the (10-10) Mg2Au4CuSn surface (R-3m) (6.6 Å thick film) was studied in r2SCAN+SOC (remark: doubtful), where its electronic DOS in a window of about ±0.2 eV centered on the Fermi energy equals 0.341 states/eV per atom.

Within hybrid DFT (HSE06), the (110) Sc4TiIr5 surface (P4/mmm) (6.5 Å thick film) is found to have an electronic DOS in a window of about ±0.2 eV centered on the Fermi energy of 0.397 states/eV per atom.